{"compound": "ZrPt2S2Se4", "space_group": "P3m1", "system": "As(S) center (next to 3 Pt), 12.5% As doping", "method": "DFT (LDA)", "density of states within about 0.4 eV of the Fermi level [states/eV per atom]": 0.171}
{"compound": "La2Fe3CoAs2N2", "space_group": "Cm", "method": "DFT-PBEsol", "density of states within about 0.4 eV of the Fermi level [states/eV per atom]": 0.820, "largest spin moment on one atom [μB]": 0.120, "energy of mixing from LaCo2AsN and LaFe2AsN in the Cmcm structure [meV/atom]": 1.743}
{"compound": "W-Pt-Pd compound WPt14Pd", "space_group": "P4/mmm", "system": "neutral V(Pt) center (site 5 of 5), simulation box of 32 atoms", "method": "BEEF-vdW", "density of states within about 0.4 eV of the Fermi level [states/eV per atom]": 1.182}
{"compound": "Ti-V compound TiV3", "space_group": "Fm-3m", "system": "neutral v(V) center (next to 4 Ti and 4 V), supercell size: 32 atoms, chemical potential limit: V-rich", "method": "DFT-PBEsol", "defect formation energy [eV]": 1.28}
{"compound": "BaVSnF6", "space_group": "P1", "system": "neutral Sn interstitial, 27-atom cell", "method": "hybrid DFT (HSE06)", "remark": "doubtful", "calculated widest gap near the Fermi level [eV]": 1.314}
{"compound": "hafnium zirconium niobium sulfide Hf2Zr2NbS10", "space_group": "P3m1", "system": "neutral V(Hf) center (site 2 of 2), simulation box of 45 atoms", "method": "r2SCAN+rVV10", "remark": "doubtful: the cells may differ in a second way, such as a distortion that only some of them made, so their differences needn't come from the stated change", "density of states within about 0.4 eV of the Fermi level [states/eV per atom]": 0.113}
{"compound": "Cs2As2P", "space_group": "Fmmm", "method": "PBE0", "remark": "doubtful: it includes the strain energy of another functional's geometry", "energy of mixing from Cs2As3 and Cs2P3 in the Fmmm structure [meV/atom]": 21.60}
{"compound": "NbS (niobium monosulfide)", "space_group": "P-3m1", "system": "Ti(Nb) center, substitution level 1/18", "method": "hybrid DFT (HSE06)", "density of states within about 0.4 eV of the Fermi level [states/eV per atom]": 0.494}